Formula  Case  Method  Remark  Ea from the adsorbed reactant [eV]
elementary step SiHF* + * → SiH* + F* on Pt(111)  -  RPBE//rev-vdW-DF2  the saddle has no imaginary mode on a rigid slab  1.92
elementary step CHCHO* + * → C2H2* + O* on Rh(100)  -  rev-vdW-DF2  this method missed its lab check  1.11
reaction AlH(N(CH3)3)* → Al(N(CH3)3)* + H* on Al/Cu-terminated θ-CuAl2(101)  -  RPBE//rev-vdW-DF2  -  0.29
reaction Ni(tmeda)Cl2* → NiCl2* + tmeda* on Ni/Si-terminated NiSi(111) precovered with 5.2 Cl per nm²  1.54 nm² cell, tmeda: tetramethylethylenediamine  RPBE//rev-vdW-DF2  the layer rearranges into a higher form than its reference, and a lower one may exist; the search may have missed a lower arrangement of the layer; the path may rise further; only an estimate, as no saddle converged; may be bound too weakly, as this method favours another spin; the reactant is unbound in this method, so this means little  0.64